Q: What does DFT (r2SCAN) give for Hf10Ge9TeO40 (C2)?
A: The EST(h⁺) is 0.95 eV and the energy of the self-trapped hole level above the valence band maximum is 1.95 eV.

Task: estimate the DFT (r2SCAN) result for ZrYCaSb3 (Imm2).
Answer: average vacancy-set energy 2.40 eV

Q: What does r²SCAN+rVV10 give for Y4AlN3 (P63/mmc)?
A: The calculated bandgap energy is 0.00 eV.

Task: estimate the the study of doping limits (r²SCAN, against HSE06's band edges) result for monoclinic germanium(IV) oxide.
Answer: p-type pinning level E_pin − E_VBM 1.04 eV